Simulation summary

HfO2 (amorphous, bare surface), reaction Ru(dmbd)(CO)3 → Ru(dmbd)(CO)2* + CO (Ru(dmbd)(CO)3 = tricarbonyl(2,3-dimethylbutadiene)ruthenium), A = 1.19 nm², P = 10 Pa
functional: transition-state theory on r2SCAN+rVV10
remark: this method missed its lab check on sticking probabilities; a lower path may exist; one patch of a glass that a learned potential made
Arrhenius activation energy of the reaction from the adsorbed state at 250 °C: 1.31 eV
log10 A (s⁻¹), reaction from the adsorbed state, 250 °C: 12.1
log10 of the rate constant from the adsorbed state in s⁻¹ at 250 °C: -0.5
log10 of the reverse rate constant in s⁻¹ at 250 °C: 9.3
log10 of the reaction probability at 250 °C: -7.1